r2SCAN+rVV10 with HSE06 band edges + a hydrogenic model with r2SCAN's band mass run on rhombohedral Sb2Te3, Cu_Sb center (remark: an unsure finite-size correction; spin-orbit coupling matters here, and is left out; less sure for a partly filled d or f shell; this method missed its lab check) finished: (−/0) acceptor level above the valence band = 0.00 eV, (−/0) acceptor level below the conduction band = 0.43 eV, (2−/−) double acceptor level above the valence band = 0.00 eV, (2−/−) double acceptor level below the conduction band = 0.43 eV
r2SCAN run on alpha-quartz SiO2, Nb_Si center, net spin 1 μB at charge 0 and 2 μB at charge -1 (remark: this method missed its lab check) finished: (−/0) acceptor level above the valence band = 5.90 eV, (−/0) acceptor level below the conduction band = 0.70 eV
DD-RSH-CAM run on GeSi3 (P-4m2), C_i center, an ordered alloy (remark: a lower state may be missing; this method missed its lab check) finished: (0/+) donor level above the valence band = 0.18 eV, (0/+) donor level below the conduction band = 0.71 eV
DD-RSH-CAM run on YAG (Y3Al5O12), Mg_Al center, on the 16a site with 6 O neighbours at a mean 1.92 Å (remark: the host's gap may be too wide; this method missed its lab check) finished: (−/+) transition level above the valence band = 2.00 eV, (−/+) transition level below the conduction band = 6.09 eV
HSE06 run on diamond (C), O_C center, in its lowest form at each charge (remark: the spin is unsure) finished: (−/0) acceptor level above the valence band = 4.12 eV, pressure coefficient of the energy separation from the VBM up to the (0/-1) level = 4 meV/GPa, pressure derivative of the (0/-1) level depth below the conduction-band minimum = 2 meV/GPa; vs experiment: C60 (Fm-3m): defect level below the conduction band 0.3 eV (film, for O, acceptor-like recombination centre)
G0W0 from r2SCAN + r2SCAN relaxation energies run on ScAl7N8 (Cm), W on Sc's site, an ordered alloy (remark: spin-orbit coupling matters here, and is left out; less sure for a partly filled d or f shell; an unsure finite-size correction; the host's gap may be too narrow; not converged with the cell's size; not checked against measurements) finished: (2+/3+) triple donor level above the valence band = 2.14 eV
r2SCAN with HSE06 band edges run on rutile MgF2 (P42/mnm), P on Mg's site (remark: a charge may not be stable; the host's gap may be too narrow) finished: (−/0) acceptor level above the valence band = 7.44 eV, (−/0) acceptor level below the conduction band = 2.03 eV, (2−/−) double acceptor level above the valence band = 7.67 eV, (2−/−) double acceptor level below the conduction band = 1.79 eV
HSE06 run on diamond cubic Si (Fd-3m), Ni_Si center, in its lowest form at each charge (remark: the spin is unsure) finished: (0/+) donor level above the valence band = 0.12 eV, pressure coefficient of the energy separation from the VBM up to the (+1/0) level = -11 meV/GPa, pressure derivative of the (+1/0) level depth below the conduction-band minimum = -7 meV/GPa; vs experiment: Si (Fd-3m): defect level above the valence band 0.16 eV (for Ni, substitutional, donor (+/0), activation enthalpy, DLTS)